Relaxed structures from a DFT study of N on O's site next to Sc on Hf's site in HfO2 (P21/c); on the O site with 3 Hf at a mean 2.08 Å

They can include metastable forms, forms that only their symmetry keeps from distorting, and reference structures, such as a clean host or a free molecule. Many lattices were held, and may come from another functional. Learned potentials proposed many of the starting structures, and made any amorphous part.

A supercell with the defect (47 Hf, 1 N, 95 O and 1 Sc atoms, charge +1, net moment 1 μB), relaxed in HSE06:
144
Lattice="-4.2489 10.3633 -5.2169 4.2489 10.3633 5.2169 11.0918 -5.1816 -5.2374" pbc="T T T"
Hf 7.665 5.325 -8.919
O 6.159 6.497 -7.934
O 6.661 3.87 -7.738
O 6.641 9.022 -7.725
O 8.572 6.217 -7.253
O 8.472 0.908 -7.057
O 8.503 11.244 -7.077
O 3.365 6.035 -7.033
Hf 5.089 10.143 -6.755
Hf 5.066 4.956 -6.74
Hf 7.3 2.388 -6.301
Hf 2.212 7.529 -6.303
Hf 7.308 7.56 -6.328
O 9.011 -1.71 -6.028
O 3.9 3.444 -6.003
O 8.979 3.549 -6.006
O -1.175 8.616 -6.015
O 3.914 8.639 -6.033
O 8.991 8.689 -5.99
O 10.843 1.279 -5.358
O 10.863 6.442 -5.365
O 5.751 11.623 -5.352
O 10.848 11.605 -5.359
O 10.866 -3.923 -5.284
O 5.737 1.265 -5.329
O 0.634 6.428 -5.33
O 5.749 6.436 -5.346
O 0.728 11.62 -5.326
O 6.203 3.923 -5.112
O 1.129 9.094 -5.097
O 6.221 9.102 -5.115
O -1.891 11.681 -4.847
O 8.092 6.829 -4.499
O 8.059 12.054 -4.454
O 8.06 1.718 -4.447
O 2.95 6.889 -4.431
O 2.978 12.088 -4.421
Hf 9.771 2.827 -4.153
Hf 9.763 7.985 -4.153
Hf -0.377 13.207 -4.176
Hf 9.742 13.154 -4.167
Hf 9.753 -2.383 -4.147
Hf 4.636 2.791 -4.121
Hf -0.479 7.976 -4.127
Hf 4.662 7.976 -4.149
Hf 4.676 13.175 -4.142
Hf 6.884 0.223 -3.709
Hf 11.974 0.212 -3.714
Hf 1.75 5.4 -3.698
Hf 6.875 5.388 -3.704
Hf 12.004 5.399 -3.714
Hf 1.79 10.596 -3.691
Hf 6.872 10.57 -3.7
Hf 11.965 10.58 -3.715
Hf 6.869 15.763 -3.709
O 8.587 -0.869 -3.421
O 3.466 4.306 -3.41
O 8.577 4.289 -3.388
O -1.688 9.429 -3.379
O 8.562 9.447 -3.381
O 3.482 9.482 -3.421
O 3.491 14.683 -3.417
O 8.586 14.656 -3.412
O 0.21 11.718 -2.751
O 5.294 1.316 -2.706
O 10.429 1.335 -2.745
O 0.185 6.539 -2.722
O 5.322 6.509 -2.739
O 10.441 6.513 -2.74
O 5.316 11.691 -2.737
O 10.405 11.712 -2.733
O 5.307 16.879 -2.728
O 5.812 -1.358 -2.51
O 5.782 3.84 -2.499
O 0.606 3.917 -2.546
O 10.91 3.851 -2.518
O 5.785 9.019 -2.503
O 10.887 9.036 -2.505
O 0.66 9.055 -2.5
O 0.675 14.224 -2.514
O 5.794 14.202 -2.5
O 7.628 0.878 -1.83
O 2.498 6.067 -1.827
O 7.645 6.091 -1.834
O 12.763 6.078 -1.835
O 2.509 11.242 -1.82
O 7.615 11.246 -1.813
O 2.507 16.413 -1.815
Hf 4.209 10.139 -1.555
Hf -0.893 10.167 -1.556
Hf -0.929 4.993 -1.53
Hf 4.199 4.962 -1.539
Hf 9.35 4.977 -1.538
Hf 9.327 10.153 -1.528
Hf -0.901 15.311 -1.531
Hf 4.228 15.327 -1.532
Hf 4.341 -0.266 -1.443
Hf 6.487 2.384 -1.099
Hf 11.564 2.373 -1.114
Sc 1.189 2.559 -1.12
Hf 6.448 7.548 -1.1
Hf 1.315 7.564 -1.094
Hf 11.552 7.561 -1.098
Hf 1.331 12.742 -1.085
Hf 6.435 12.739 -1.084
Hf 1.335 17.908 -1.087
N 2.52 0.908 -0.947
O 3.047 3.482 -0.777
O 8.174 3.486 -0.798
O 13.276 3.477 -0.825
O 3.036 8.644 -0.802
O 3.043 13.833 -0.798
O 8.116 8.706 -0.739
O 4.889 6.436 -0.127
O 9.97 6.464 -0.117
O 4.868 11.604 -0.144
O 5.375 3.925 0.12
O 10.489 3.937 0.095
O 0.199 3.956 0.132
O 0.243 9.111 0.109
O 5.333 9.102 0.091
O 10.454 9.116 0.107
O 0.232 14.278 0.107
O 5.354 14.277 0.101
O 0.237 19.444 0.1
O 2.08 6.867 0.781
O 7.177 6.938 0.813
O 12.292 6.893 0.783
O 2.089 12.071 0.788
O 2.067 17.244 0.785
O 7.146 12.071 0.878
Hf 3.764 7.967 1.076
Hf 8.884 8.024 1.102
Hf 3.784 13.187 1.081
Hf 5.931 10.52 1.426
Hf 6.032 5.415 1.527
O 2.553 4.177 1.824
O 2.636 9.493 1.815
O 2.565 14.66 1.811
O 7.678 9.58 1.934
O 4.441 6.516 2.485
O 4.546 11.684 2.481
O 4.954 9.047 2.72
Hf 3.382 10.171 3.704
